Computed values

1. Al3AsP2 in Imm2, #44, under 2 GPa pressure: r2SCAN lowest optical phonon at the zone centre (negative if imaginary) 117.1 cm⁻¹, mean lattice thermal conductivity at 300 K 54.28 W/(m K), mean lattice thermal conductivity at 300 K with a single isotope of each element 54.28 W/(m K)